First-principles data

At the r²SCAN+D3(BJ)-ATM level, Sc₄Ag₂CuAl (R3̄m, rhombohedral) shows a density of states within about 0.2 eV of the Fermi energy of 0.718 states/eV per atom.
At the DFT (PBEsol) level, the (001) surface of Ti6AuGa5 (Immm) (17.7 Å film) shows a density of states within about 0.2 eV of the Fermi energy of 0.941 states/eV per atom.
At the SOGGA level, Ru₃RhAl₄ (P4/mmm, tetragonal) shows a density of states within about 0.2 eV of the Fermi energy of 0.612 states/eV per atom.
According to DFT (r2SCAN), Nb6CP2 (C2/m) has a density of states within about 0.2 eV of the Fermi energy of 0.429 states/eV per atom.
According to DFT (r2SCAN), a (110)-oriented B19 MoPt surface (t_film = 5.8 Å) has a density of states within about 0.2 eV of the Fermi energy of 1.115 states/eV per atom.
According to DFT (r2SCAN), a (112̄0)-oriented SrIn₅ surface (P6/mmm, hexagonal) (t_film = 10.3 Å) (remark: doubtful) has a density of states within about 0.2 eV of the Fermi energy of 0.448 states/eV per atom.
At the r²SCAN-L level, InGa2Sn (P4/nmm) (remark: doubtful) shows a density of states within about 0.2 eV of the Fermi energy of 0.531 states/eV per atom.
According to HSE12s, IrRh₂Co₄ (C2/m, monoclinic) has a density of states within about 0.2 eV of the Fermi energy of 0.358 states/eV per atom, a spin polarization near the Fermi level of -35.24 % and a maximum spin magnetic moment on a single atom of 2.499 μ_B.
At the DFT (PBEsol) level, the (11-20) surface of SrIrNiZn (R3m) (4.2 Å film) shows a density of states within about 0.2 eV of the Fermi energy of 0.748 states/eV per atom.
At the hybrid DFT (HSE06) level, the (010) surface of Ba2SrTaO6 (C2/m) (9.1 Å film) shows a density of states within about 0.2 eV of the Fermi energy of 0.492 states/eV per atom.
According to DFT-LDA, a two-dimensional (2D) nanosheet of VTaCSe₂ (P3m1, trigonal) (1 ML) has a density of states within about 0.2 eV of the Fermi energy of 0.221 states/eV per atom.
At the rev-vdW-DF2 level, the (10-10) surface of ScZrIn (P63/mmc) (17.3 Å film) (remark: doubtful: the cells may differ in a second way, such as a distortion that only some of them made, so their differences needn't come from the stated change) shows a density of states within about 0.2 eV of the Fermi energy of 1.163 states/eV per atom.